DFT results

At the r²SCAN+rVV10 level, lanthanum-doped antipolar orthorhombic Pbca HfO2 with 12.5% of cation sites taken by La, 3.12% of O sites vacant for charge compensation and dopants filling consecutive adjacent cation planes normal to the polar-phase c axis (fully relaxed Hf28La4O62 supercell) shows an average Bader charge per La atom of 2.15 e, an average Bader charge per Hf atom of 2.72 e and an average Bader charge per O atom of -1.37 e.